DFT results

HSEsol predicts that Li2Sn3Br8 in P-1 has a magnetic moment per atom of 0.00 μB per atom.
HSE06 hybrid DFT gives Sn4GeO5 in P4/n a computed VBM–CBM gap of 0.85 eV.
r2SCAN meta-GGA predicts that a (112) slab of tetragonal GeLiPd4Si in P4/mmm, no. 123 has a r2SCAN molecular adsorption energy of CO2 of -0.32 eV.
r2SCAN+rVV10 predicts that tetragonal Al3GeK in P4/nmm, no. 129 has a magnetic moment per atom of 0.00 μB per atom.
r2SCAN meta-GGA predicts that the (100) surface of Ca2B2S5 in C2/c has a surface formation energy of 0.36 J/m².
r2SCAN meta-GGA gives rhombohedral C2HfW in R3m, no. 160 a ρ of 14.25 g/cm^3, an energy relative to competing phases of 48 meV/atom, a cohesive energy (E_coh) of 7.97 eV atom⁻¹ and a DOS(E_F) of 0.09 per eV per atom.
r2SCAN meta-GGA gives the (-143) surface of Ga2Ge2O7 in P-1 a surface formation energy of 1.24 J/m².
HSE06 hybrid DFT predicts that orthorhombic CaGaI3 in Pnma, no. 62 has a computed minimum direct band gap of 3.72 eV.
r2SCAN meta-GGA predicts that triclinic Ga3La3Mo2O12 in P1, no. 1 has a maximum local moment m_max of 1.45 μB, a magnetic polarization J of 0.19 T and an energy gain of the FM state over the most stable alternative spin configuration of 4 meV per magnetic atom.
a learned potential, on a structure that the potential relaxed and DFT didn't gives tetragonal LiNi2Si in P4/mmm, no. 123 a V_MLIP (MLIP-relaxed geometry, not DFT-relaxed) of 11.37 A^3/atom, a formation energy from a machine-learning potential on its own relaxed structure without DFT relaxation of -0.320 eV atom⁻¹ and a ML-potential decomposition energy (negative if stable, structure relaxed by the potential and not by DFT) of 166 meV/atom.
r2SCAN meta-GGA gives triclinic ordered BeGe0.25Si0.75N2 in P1, no. 1 a volume per atom of 8.5 A^3/atom.
the study of a defect (r2SCAN, along one configuration coordinate) predicts that the Sb_Te defect in trigonal MgSeTe2Zn2 in P3m1, no. 156 has a room-temperature spectral width of the acceptor emission of 0.30 eV and a Huang-Rhys factor of the defect of 14.1.
r2SCAN+rVV10 predicts that trigonal LiS6Ti3 in P-3m1, no. 164 has a magnetic moment per atom of 0.00 μB per atom.
r2SCAN meta-GGA predicts that La2Mg2Zn2HfWO12 in P2/c has a formation energy from the elements of -2.91 eV atom⁻¹.
r2SCAN+rVV10, against HSE06's band edges gives the P_S defect in monoclinic Be2CdS5Zn2 in P21, no. 4 an acceptor transition level relative to the valence band maximum of 1.19 eV, a deepest defect transition level, from the nearer of the VBM and CBM of 1.19 eV, an acceptor-related emission peak energy of 2.47 eV and a classical energy barrier to non-radiative capture at the defect of 4.79 eV.
r2SCAN meta-GGA gives the neutral V_N defect in rhombohedral Li23N23Zr12 in R3, no. 146 a vacancy-induced Δμ_tot of 1 μB.
r2SCAN meta-GGA predicts that a neutral Cu vacancy in Ni2CuAl3 in P-3m1 (Cu-rich) has a formation enthalpy of 0.16 eV.
r2SCAN meta-GGA gives a (101) slab of tetragonal O5Sr3Ti in P4/ncc, no. 130 (remark: on (101), C next to Sr, H to O and Sr) a dissociative adsorption barrier of gas-phase CH4 (r2SCAN) of 0.61 eV, a DFT-r2SCAN reaction barrier for CH4 dissociation from the adsorbed molecular precursor of 0.84 eV and a transition-state (TS) energy for CH4 splitting at the r2SCAN level of 0.61 eV.
r2SCAN meta-GGA gives a (010) slab of orthorhombic Ga5Ho3 in Cmcm, no. 63 an electron work function of 4.15 eV.
r2SCAN meta-GGA predicts that a (100) slab of triclinic O40Sn4Ti15W in P1, no. 1 has a surface formation energy of 1.02 J/m².
r2SCAN+rVV10 predicts that In4Se5S in C2/m has a volume per atom of 25.0 A^3/atom.
RPBE gives a (001) slab of orthorhombic ordered BaHf0.5Zr0.5N2 in Pmma, no. 51 (remark: on (001), C next to Ba, H to Ba and N) a DFT-RPBE CH4 dissociation barrier starting from the gas-phase molecule of 0.66 eV and a CH4 dissociation TS energy (RPBE) of 0.66 eV.
r2SCAN meta-GGA predicts that Cr2GeC in Pmmn has a magnetic moment per atom of 0.00 μB per atom.
HSE06+D3 predicts that NaSnN in R3m has a magnetic moment per atom of 0.00 μB per atom.